We ran LAK on r2SCAN geometries on an O atom (bonded to 3 In and 1 Zn; 3.78 Å from the defect) at an O vacancy holding one H (charge +1; as H on metal; the missing O was bonded to 1 In and 3 Zn; nearest metals Zn at 1.9 Å, In at 1.9 Å, Zn at 2.1 Å, Zn at 2.6 Å and Zn at 3.3 Å) in amorphous In-Zn-O with In:Zn = 1:1 (remark: such values missed their lab check; a learned potential made the glass) and found that its ¹⁷O C_Q is 2.55 MHz.

We ran HSE06 on r2SCAN geometries on an O atom (bonded to 1 In, 1 Ga and 2 Zn; 3.31 Å from the defect) at an O vacancy holding two H (charge 0; as two H on metals; the missing O was bonded to 3 In and 1 Ga; nearest metals Ga at 1.9 Å, In at 2.3 Å, In at 2.4 Å, In at 2.8 Å and In at 3.6 Å) in low-density amorphous InGaZnO<sub>4</sub> (5.53 g/cm³) (remark: such values missed their lab check; a learned potential made the glass; includes a lasting rearrangement of the glass) and found that its ¹⁷O C_Q is 3.76 MHz.

We ran HSE06 on r2SCAN geometries on an O atom (of a hydroxyl; neighbours In at 2.27 Å (which has 6 O), In at 2.33 Å (6 O); H at 0.978 Å; 0.98 Å from the defect) at interstitial H (charge +1; as a hydroxyl; nearest metals In at 2.6 Å, In at 2.8 Å, In at 2.9 Å, In at 3.2 Å and In at 3.3 Å) in glassy In<sub>2</sub>O<sub>3</sub> (remark: such values missed their lab check; a learned potential made the glass) and found that its ¹⁷O C_Q is -5.79 MHz and its EFG asymmetry parameter η is 0.50.

We ran HSE06 on r2SCAN geometries on an O atom (bonded to 4 Zn; 3.04 Å from the defect) at interstitial H (charge -1; as a hydroxyl; nearest metals Zn at 2.3 Å, Zn at 2.4 Å, Zn at 2.5 Å, In at 2.8 Å and Zn at 3.0 Å) in amorphous In-Zn-O with In:Zn = 1:2 (remark: such values missed their lab check; a learned potential made the glass; metals trap two of the electrons, and in HSE06 such forms are almost never as stable as charge +1) and found that its ¹⁷O C_Q is 2.40 MHz.

When an O atom (bonded to 4 In; 2.91 Å from the defect) at an O vacancy holding one H (charge +1; as H on metal; the missing O was bonded to 2 In and 2 Ga; nearest metals Ga at 2.0 Å, In at 2.1 Å, Ga at 2.3 Å, In at 2.7 Å and Ga at 3.3 Å) in amorphous In-Ga-O with In:Ga = 3:1 is calculated with HSE06 on r2SCAN geometries (remark: such values missed their lab check; a learned potential made the glass; the sign means little, as η is near 1), the ¹⁷O C_Q is 1.22 MHz.

We ran HSE06 on r2SCAN geometries on an O atom (bonded to 2 Ga and 2 Zn; to 2 Ga and 1 Zn without the defect; 3.62 Å from the defect) at interstitial H (charge -1; as H on metal; nearest metals Ga at 1.7 Å, Zn at 1.8 Å, Ga at 2.2 Å, Ga at 2.6 Å and In at 3.5 Å) in amorphous In-Ga-Zn oxide (In:Ga:Zn = 1:3:6) (remark: such values missed their lab check; a learned potential made the glass; usually not the lowest form at this charge) and found that its ¹⁷O C_Q is -4.32 MHz.

When an O atom (bonded to 1 In and 2 Ga at 1.86 to 2.28 Å) in In-Ga-Zn oxide (amorphous, 3:1:1 metal atomic ratio) (defect-free, quenched sample 1) is calculated with r2SCAN with semicore states (remark: such values missed their lab check; a learned potential made the glass), the ¹⁷O C_Q is 5.24 MHz.

We ran LAK on r2SCAN geometries on an O atom (bonded to 2 In, 1 Ga and 1 Zn; 3.07 Å from the defect) at an O vacancy holding two H (charge +2; as one H on metal and a hydroxyl; the missing O was bonded to 3 In; nearest metals In at 2.1 Å, In at 2.5 Å, Zn at 2.8 Å, In at 2.9 Å and Zn at 3.4 Å) in In-Ga-Zn oxide (amorphous, 4:2:3 metal atomic ratio) (remark: such values missed their lab check; a learned potential made the glass) and found that its ¹⁷O C_Q is 2.57 MHz.

When an O atom (bonded to 2 In and 2 Zn; 2.78 Å from the defect) at an O vacancy holding two H (charge +2; as one H on metal and a hydroxyl; the missing O was bonded to 2 In and 2 Zn; nearest metals In at 2.0 Å, Zn at 2.1 Å, In at 2.7 Å, Zn at 3.3 Å and Zn at 3.4 Å) in amorphous In-Zn-O with In:Zn = 2:1 is calculated with r²SCAN (remark: such values missed their lab check; a learned potential made the glass), the ¹⁷O C_Q is -2.07 MHz and the EFG asymmetry parameter η is 0.71.

When an O atom (bonded to 1 Ga and 3 Zn; to 1 Ga and 2 Zn without the defect; 2.30 Å from the defect) at an O vacancy (charge +2; the missing O was bonded to 1 Ga and 3 Zn; nearest metals Ga at 2.1 Å, Zn at 2.2 Å, Zn at 2.2 Å, Zn at 2.2 Å and Ga at 3.0 Å) in amorphous Ga-Zn-O with Ga:Zn = 1:1 is calculated with LAK on r2SCAN geometries (remark: such values missed their lab check; a learned potential made the glass; includes a lasting rearrangement of the glass), the ¹⁷O C_Q is -2.43 MHz.

We ran HSE06 on r2SCAN geometries on an O atom (bonded to 3 In and 1 Zn at 2.05 to 2.32 Å) in In-Ga-Zn oxide (amorphous, 2:1:2 metal atomic ratio) (defect-free, quenched sample 1) (remark: such values missed their lab check; a learned potential made the glass) and found that its ¹⁷O C_Q is -3.10 MHz.

When an O atom (bonded to 2 Ga and 2 Zn; 3.81 Å from the defect) at interstitial H (charge -1; as a hydroxyl; nearest metals Ga at 2.4 Å, Zn at 2.5 Å, In at 3.1 Å, Ga at 3.4 Å and Zn at 3.7 Å) in In-Ga-Zn oxide (amorphous, 1:3:2 metal atomic ratio) is calculated with HSE06 on r2SCAN geometries (remark: such values missed their lab check; a learned potential made the glass; it may ionize in a larger cell; metals trap two of the electrons, and in HSE06 such forms are almost never as stable as charge +1), the ¹⁷O C_Q is 3.12 MHz.

When an O atom (bonded to 1 In, 1 Ga and 2 Zn; 3.23 Å from the defect) at interstitial H (charge -1; as H on metal; nearest metals Zn at 1.7 Å, Zn at 1.9 Å, In at 2.2 Å, Zn at 2.7 Å and Ga at 3.5 Å) in In-Ga-Zn oxide (amorphous, 1:1:2 metal atomic ratio) is calculated with HSE06 on r2SCAN geometries (remark: such values missed their lab check; a learned potential made the glass; usually not the lowest form at this charge), the ¹⁷O C_Q is 3.86 MHz.

When an O atom (bonded to 2 In and 1 Ga; 3.85 Å from the defect) at interstitial H (charge +1; as a hydroxyl; nearest metals Ga at 2.3 Å, Ga at 2.5 Å, Zn at 2.6 Å, In at 2.7 Å and Zn at 3.2 Å) in In-Ga-Zn oxide (amorphous, 2:2:1 metal atomic ratio) is calculated with LAK on r2SCAN geometries (remark: such values missed their lab check; a learned potential made the glass), the ¹⁷O C_Q is 3.33 MHz.

When an O atom (bonded to 3 Ga and 1 Zn; 3.45 Å from the defect) at an O vacancy holding one H (charge -1; as H on metal; the missing O was bonded to 3 Ga; nearest metals Ga at 1.4 Å, Zn at 2.0 Å, Ga at 2.3 Å, Zn at 3.0 Å and Ga at 3.2 Å) in In-Ga-Zn oxide (amorphous, 1:2:1 metal atomic ratio) is calculated with r²SCAN (remark: such values missed their lab check; a learned potential made the glass; metals trap two of the electrons, and in HSE06 such forms are almost never as stable as charge +1; the sign means little, as η is near 1), the ¹⁷O C_Q is -2.26 MHz and the EFG asymmetry parameter η is 0.90.

We ran HSE06 on r2SCAN geometries on an O atom (bonded to 4 Zn; 2.78 Å from the defect) at interstitial H (charge +1; as a hydroxyl; nearest metals Zn at 2.4 Å, Zn at 2.4 Å, Zn at 2.4 Å, Zn at 2.5 Å and Zn at 2.5 Å) in amorphous In-Zn oxide (In:Zn = 1:5) (remark: such values missed their lab check; a learned potential made the glass) and found that its ¹⁷O C_Q is -3.46 MHz.

We ran r²SCAN on an O atom (neighbours In at 2.07 Å (which has 5 O), In at 2.19 Å (5 O), In at 2.29 Å (5 O), In at 2.43 Å (6 O); 3.05 Å from the defect) at an O vacancy holding one H (charge -1; as H on metal; the missing O was bonded to 4 In; nearest metals In at 1.7 Å, In at 1.9 Å, In at 2.2 Å, In at 3.1 Å and In at 3.7 Å) in In-Ga-Zn oxide (amorphous, 10:1:1 metal atomic ratio) (remark: such values missed their lab check; a learned potential made the glass; it may ionize in a larger cell; metals trap two of the electrons, and in HSE06 such forms are almost never as stable as charge +1) and found that its ¹⁷O C_Q is 2.79 MHz and its EFG asymmetry parameter η is 0.64.

We ran LAK on r2SCAN geometries on an O atom (bonded to 3 Ga; 2.96 Å from the defect) at an O vacancy (charge +2; the missing O was bonded to 3 Ga; nearest metals Ga at 2.0 Å, Ga at 2.1 Å, Ga at 2.7 Å, Ga at 3.0 Å and Ga at 3.0 Å) in glassy Ga<sub>2</sub>O<sub>3</sub> (remark: such values missed their lab check; a learned potential made the glass) and found that its ¹⁷O C_Q is 6.25 MHz.

When an O atom (bonded to 1 In and 2 Ga at 1.82 to 2.14 Å) in amorphous In-Ga-O with In:Ga = 1:1 (defect-free, quenched sample 3) is calculated with r2SCAN with semicore states (remark: such values missed their lab check; a learned potential made the glass), the ¹⁷O C_Q is 5.56 MHz.

When an O atom (bonded to 2 In and 2 Zn; 3.68 Å from the defect) at interstitial H (charge -1; as a hydroxyl; nearest metals In at 2.3 Å, Zn at 2.4 Å, Zn at 2.6 Å, In at 2.7 Å and Zn at 2.7 Å) in amorphous In-Zn-O with In:Zn = 1:3 is calculated with LAK on r2SCAN geometries (remark: such values missed their lab check; a learned potential made the glass; it may ionize in a larger cell; metals trap two of the electrons, and in HSE06 such forms are almost never as stable as charge +1; the sign means little, as η is near 1), the ¹⁷O C_Q is 1.46 MHz.

When an O atom (bonded to 2 Ga and 1 Zn at 1.82 to 1.94 Å) in amorphous Ga-Zn-O with Ga:Zn = 1:2 (defect-free, quenched sample 2) is calculated with r²SCAN (remark: such values missed their lab check; a learned potential made the glass), the ¹⁷O C_Q is 4.56 MHz and the EFG asymmetry parameter η is 0.66.

When an O atom (bonded to 1 In and 2 Ga at 1.81 to 2.09 Å) in In-Ga-Zn oxide (amorphous, 2:3:1 metal atomic ratio) (defect-free, quenched sample 2) is calculated with r2SCAN with semicore states (remark: such values missed their lab check; a learned potential made the glass), the ¹⁷O C_Q is 6.45 MHz.